DFT results

| Crystal | System | Functional | Remark | Result |
|---|---|---|---|---|
| Ag-doped (10-13)[1-210] symmetric tilt grain boundary in hcp Ru | sitting substitutionally on Ru positions, solute excess counted as 2.25 solute atoms per nm² | r2SCAN + Landauer transport | this method missed its lab check on pure metals' clean boundaries; may not be converged | specific resistance added to the clean boundary's 0.139 fΩ m²; specific resistance 0.458 fΩ m²; mean electron reflection probability 44.6 %; Landauer conductance per area 0.9743 ×10¹⁵ S/m² |
| O3* on Rh(111) bearing 2.5 pre-adsorbed N,N′-dimethylacetamidinate (Me-amd) ligands per nm² | 1.57 nm² cell, Me-amd: N,N'-dimethylacetamidinate | optB88-vdW//rev-vdW-DF2 | the same calculation in rev-vdW-DF2 missed its lab check on clean surfaces; includes a transfer of charge that depends on the cell, and is probably overstated; an adsorbed state may be short-lived; only a state on top of the layer, and a chemisorbed one may have been missed; it may split as it lands | adsorption energy (negative if bound) -1.39 eV |